Within r2SCAN on r2SCAN+rVV10 geometries, a surface Ru atom (bonded to 9 Ru, and to C and Ru of the adsorbate; level with the adsorbate-free surface's top heavy atom) beside reacted Ru(EtCp)2 (split into C14H16Ru (on Ru) and 2 × H (on Ru)) on pristine Ru(0001) (coverage = 0.99/nm2) (remark: other products may be lower) is found to have a Bader effective charge of ruthenium in the ground state of 0.07 e and a QTAIM charge of Ru in the presence of the core hole, including the hole's charge of -0.22 e.

Within r2SCAN on r2SCAN+rVV10 geometries, a surface Ru atom (bonded to H, 6 Al and 4 Ru, and to Si of the adsorbate; 0.1 Å above the adsorbate-free surface's top heavy atom; one of 2 alike) beside reacted SiH2Cl2 (split into ClSi (on Ru), 2 × H (on Ru) and Cl (on Al and Ru)) on clean RuAl(110) (coverage = 1.00/nm2) (remark: other products may be lower) is found to have a Bader effective charge of ruthenium in the ground state of -1.84 e and a QTAIM charge of Ru in the presence of the core hole, including the hole's charge of -1.70 e.